Calculated properties

crystal & symmetry & system & method & remark & result \\
\hline
Sr2CuO3 & Immm & +2% uniaxial strain along [001] & PET-MAD-S 1.6 (machine-learned potential) & - & minimum optical phonon frequency ω_min at the Γ point (imaginary modes negative) 118.0 cm^-1 \\
MnCo2Sn & Fm-3m & - & PET-OMat-S (machine-learned potential) & - & minimum optical phonon frequency ω_min at the Γ point (imaginary modes negative) 203.5 cm^-1 \\
Y3HfCu2 & No. 123 & - & DFT-PBEsol & - & minimum optical phonon frequency ω_min at the Γ point (imaginary modes negative) 67.03 cm^-1 \\
Cu4Si & No. 87 & +1.5% uniaxial strain along [001] & DFT-r2SCAN & - & minimum optical phonon frequency ω_min at the Γ point (imaginary modes negative) 131.3 cm^-1 \\
Sc2MnRu2Sn & P-3m1 & - & DFT-PBEsol & - & minimum optical phonon frequency ω_min at the Γ point (imaginary modes negative) 104.2 cm^-1 \\
Rb2AgBr3Cl & No. 38 & - & DFT-HSE06 & - & minimum optical phonon frequency ω_min at the Γ point (imaginary modes negative) 45.47 cm^-1 \\
Sr4OSe3 & No. 123 & - & DFT-PBEsol & - & minimum optical phonon frequency ω_min at the Γ point (imaginary modes negative) -137.6 cm^-1; average high-frequency dielectric constant 5.194; static refractive index n(0) averaged over directions 2.279; refractive index difference n_e − n_o -0.018 \\
ordered GeS0.5Se0.25Te0.25 & No. 8 & - & DFT-r2SCAN & doubtful: it relaxed to a cell whose proportions differ from the given one's by over 8% & minimum optical phonon frequency ω_min at the Γ point (imaginary modes negative) 53.36 cm^-1; average high-frequency dielectric constant 16.24; static refractive index n(0) averaged over directions 4.030 \\
Fr2AgSbBr2Cl4 & No. 139 & - & DFT-PBEsol & - & minimum optical phonon frequency ω_min at the Γ point (imaginary modes negative) 20.49 cm^-1; average high-frequency dielectric constant 5.310; static refractive index n(0) averaged over directions 2.304; refractive index difference n_e − n_o 0.208 \\
Ba2Zn4AlGaIn2 & Amm2 & - & DFT-PBEsol & - & minimum optical phonon frequency ω_min at the Γ point (imaginary modes negative) 37.25 cm^-1 \\
InBiCl6 & P312 & - & r²SCAN+D3(BJ) & - & minimum optical phonon frequency ω_min at the Γ point (imaginary modes negative) 28.59 cm^-1 \\
ordered CsNa0.5Li0.5Te0.25Se0.75 & No. 42 & at 6 GPa & DFT-HSE06 & - & minimum optical phonon frequency ω_min at the Γ point (imaginary modes negative) 52.89 cm^-1 \\
Sc2N & P63mc & - & DFT (LDA) & - & minimum optical phonon frequency ω_min at the Γ point (imaginary modes negative) 57.03 cm^-1 \\
SrGeSO6 & P312 & - & DFT-r2SCAN & - & minimum optical phonon frequency ω_min at the Γ point (imaginary modes negative) 132.0 cm^-1; average high-frequency dielectric constant 3.179; static refractive index n(0) averaged over directions 1.783; refractive index difference n_e − n_o -0.118 \\
Ca2IrH5 & No. 107 & - & DFT-r2SCAN & - & minimum optical phonon frequency ω_min at the Γ point (imaginary modes negative) 152.8 cm^-1 \\
ordered PbS0.375Se0.5Te0.125 & No. 160 & - & PET-MAD-S 1.6 (machine-learned potential) & - & minimum optical phonon frequency ω_min at the Γ point (imaginary modes negative) 20.12 cm^-1 \\